First-principles data

monoclinic ZrV3O9 in Cc, #9
functional: r2SCAN+U
density ρ: 2.92 g/cm3
ΔE vs. competing phases: 50 meV per atom